r2SCAN predicts that Heusler Ni2MnSb(331) surface has a surface energy of 1.16 J/m².
r2SCAN+U predicts that Ra2CrNbO6 (P63/mmc) has a bulk modulus of 140 GPa.
r2SCAN gives Ca2Rh12Sb7 (P-6) a formation energy of -0.58 eV per atom.
HSE06 predicts that Sr4RuO6 (R-3c) has a computed band gap of 1.94 eV.
HSE06 gives Ca2Y2O5 (Cmce) (temperature: 300) a lattice thermal conductivity along c at 300 K by the Boltzmann equation in HSE06 of 3.26 W/(m K).
r2SCAN+U gives CaMn2O4 marokite a density of 4.64 g/cm³ and an energy above competing phases of -47 meV/atom. In experiments on CaMn2O4 (Pbcm), the density is 4.64 g/cm³ (marokite, measured specific gravity).
r2SCAN predicts that NaScS2 (R-3m) has a volume of 20.1 Å³ per atom.
r2SCAN gives AlTi3N4 (Pm-3m) a resistivity at 300 K of a square wire 8 nm wide in r2SCAN, with any correction for spin-orbit coupling of 28.3 μΩ cm, a Drude lifetime of the electrons at 300 K in r2SCAN, with any correction for spin-orbit coupling of 5.1 fs, a phonon-limited resistivity at 77 K by Ziman's formula in r2SCAN, with any correction for spin-orbit coupling of 1.99 μΩ cm, a plasma energy in r2SCAN, with any correction for spin-orbit coupling of 6.72 eV, a rise of the phonon-limited resistivity with temperature at 300 K in r2SCAN, with any correction for spin-orbit coupling of 0.417 % per K and a ratio of the highest to the lowest resistivity by direction in r2SCAN, with any correction for spin-orbit coupling of 1.00.
r2SCAN, from the optical spectrum gives Hf9W4Se (P63/mmc) a plasma energy of the free electrons of 2.08 eV.
r2SCAN gives antiperovskite Na3OBr a shear modulus of 25 GPa and a Young's modulus of 62 GPa.
r2SCAN predicts that β-Cu2V2O7 has a magnetic moment of 0.00 μB per atom.
r2SCAN predicts that Ba2Ga (C2/m) has a root-mean-square Fermi velocity of 2.15 10⁵ m/s, a plasma frequency along a of 1.36 eV, a plasma frequency along b of 2.35 eV, a plasma frequency along c of 1.54 eV and a difference between the highest and the lowest plasma frequency in r2SCAN of 0.99 eV.
r2SCAN+rVV10 gives Ag2CdSiTe2Se2 (C2) a shear modulus of 14 GPa and a Young's modulus of 37 GPa.
r2SCAN gives Nb5Rh (C2/m) a mean ε2 of the transitions between bands from 800 to 2500 nm of 84.2, a mean absorption of a small sphere in water from 700 to 1350 nm of 2.4 μm² per μm³ and a mean absorption of a small sphere in water from 400 to 700 nm of 11.8 μm² per μm³.
r2SCAN, for the best-conducting or the mean polarisation predicts that CrGa2 (C2/c) (wavelength: 633, thickness: 10) (remark: above a zero of ε1 at 0.88 eV that is too damped to count) has an energy of the lowest plasmon for the best-conducting or the mean polarisation of 15.12 eV.
r2SCAN predicts that KNa2AgO2 (Pnnm) has a density of 3.47 g/cm³, an energy above competing phases of 8 meV/atom and a cohesive energy of 3.05 eV/atom.
r2SCAN gives V4Ru5Zn (R-3m) a bulk modulus of 254 GPa.
r2SCAN predicts that Ru3Si(210) surface (Fm-3m) (remark: perhaps lowered by a distortion) has a surface energy of 1.96 J/m².
r2SCAN predicts that BaAg8Al4 (I4/mmm) has a shear modulus of 23 GPa and a Young's modulus of 64 GPa.
r2SCAN+rVV10 predicts that Pt7Au2 (P-31m) has a bulk modulus of 257 GPa.
r2SCAN predicts that AgIn3As2Se2 (P-4m2) has a density of 5.57 g/cm³, an energy above competing phases of 7 meV/atom and a cohesive energy of 3.06 eV/atom.
r2SCAN gives RbO3 (P21/c) a largest atomic moment of 0.29 μB, a magnetisation of 0.00 T and a lead of parallel spins over the best other order of -1 meV per magnetic atom.
r2SCAN gives La3RhPd (P21/c) a volume of 28.5 Å³ per atom.
PBEsol gives TiCu (P4/nmm) a formation energy of 0.01 eV per atom.
r2SCAN predicts that LiNb2Ru3 (P-3m1) has a shear modulus of 97 GPa and a Young's modulus of 254 GPa.
r2SCAN predicts that Zr4CuO2 (Cmcm) has a phonon-limited resistivity at 300 K of 54.7 μΩ cm.
AMSET (on HSE06's bands) gives ZrSn2Se4 (Pbam) a mobility of electrons in the photodiode of 18.5 cm²/(V s) and a mobility of holes in the photodiode of 31.2 cm²/(V s).
r2SCAN+U predicts that Ni15Ti4O24 (P-3m1) has a free path beyond which half of the heat is carried at 300 K by the Boltzmann equation in r2SCAN+U of 136.2 nm and a share of the heat-carrying phonons' scattering that is by four-phonon collisions at 300 K by the Boltzmann equation in r2SCAN+U of 3.0 %.
HSE06 predicts that MgAl2O4 spinel (Fd-3m) has an electronic permittivity of 2.87, a lowest optical vibration at Γ of 267 cm⁻¹ and a highest vibration at Γ, with the longitudinal shift of 860 cm⁻¹. Experimentally, it has an electronic permittivity of 2.95 (square of refractive index, labelled sodium D line).
r2SCAN gives Mg3HgTe4(102) surface (I-42m) a surface energy of 0.32 J/m².
Boltzmann equation in r2SCAN+U gives double perovskite Ba2MnMoO6 (remark: without scattering by spins) a ratio of the best direction's lattice thermal conductivity to the worst's at 300 K by the Boltzmann equation in r2SCAN+U of 1.00, a lattice thermal conductivity in its worst direction at 300 K by the Boltzmann equation in r2SCAN+U of 3.61 W/(m K) and a mean lattice thermal conductivity in r2SCAN+U at 300 K of 3.61 W/(m K).
r2SCAN gives the (100) surface of AgMg2GaS4 (Pmn21) a surface energy of 0.56 J/m².